Task: estimate the HSE06 result for a substitutionally disordered alloy of ZnxPt1−xO (x = 0.938) in P63mc (remark: The cell didn't keep the structure that is given, since its atoms moved up to 1.2 Å from their sites, so its values are those of a distorted form).
Answer: calculated bandgap energy 1.51 eV

Q: What does r2SCAN give for Mo4O11 in Pnma?
A: The calculated bandgap energy is 0.00 eV.

Task: estimate the HSE06 result for a substitutionally disordered alloy of BP1−xAsx (x = 0.631) in F-43m.
Answer: calculated bandgap energy 1.86 eV

Task: estimate the HSE06 result for a substitutionally disordered alloy of AlxSc1−xF3 (x = 0.75) in R-3c.
Answer: calculated bandgap energy 9.12 eV

Task: estimate the HSE06 result for a substitutionally disordered alloy of Mg(VxCr1−x)2O4 (x = 0.25) in Fd-3m.
Answer: calculated bandgap energy 3.11 eV

Q: What does HSE06 give for a substitutionally disordered alloy of YxLa1−xCoO3 (x = 0.25) in Pnma?
A: The calculated bandgap energy is 2.72 eV.

Q: What does r2SCAN+U give for K4Ni3O6 in P1?
A: The calculated bandgap energy is 0.86 eV.

Q: What does r2SCAN+U give for brownmillerite-type Ca2MnAlO5?
A: The calculated bandgap energy is 0.00 eV.